DFT results

La2ScFeO6 in R-3, at 5 GPa | DFT (r2SCAN) (remark: doubtful: the run may have ended in a false, metastable or unconverged electronic or spin state) | total magnetic moment per atom 0.3 μB per atom